First-principles data

Bi2La3Se (10-10) (P-3m1), 11.7-Å-thick slab by PET-OMat-S (machine-learned potential) => specific surface energy 0.99 J/m2
RaLi2GeTe4 (I-42m) by DFT (PBEsol) => average volume per atom 32.0 Å^3/atom